Calculated properties

compound, space group, system, theory, result
TaNi, P4/mmm, on the lattice of TaPt, PBEsol, lowest zone-center optical phonon frequency (negative if imaginary) 119.5 cm⁻¹
Sc2Te2Se, Cc, -, HSE06, calculated energy gap 1.20 eV
TiCoAl, I4mm, -, AM05, heat of formation -0.46 eV per atom
trigonal Sr2CaSe3, P-3m1, -, PET-OMAD-S (machine-learned potential), atomic volume 28.2 Å^3/atom